## TiTaSi2 (space group P-6m2, #187), (11-20) face, 5.8 Å slab
DFT (PBEsol) results
WF: 3.5 eV

## ordered In0.75Ga0.25S (space group P3m1, #156)
DFT-LDA results
E_form: -0.6 eV per atom

## TaNbAsP (space group Imm2), (010) surface, 3.4 Å film
DFT-LDA results
remark: doubtful
D(E) averaged from about 0.2 eV below to about 0.2 eV above EF: 0.664 states/eV per atom

## orthorhombic Sb2Se3, ultrathin sheet, thickness 1 layer
TPSS results
calculated smallest direct gap: 0.917 eV
lab value: bulk Sb2Se3 (orthorhombic, Pnma): smallest direct gap = 1.17 eV (298 K)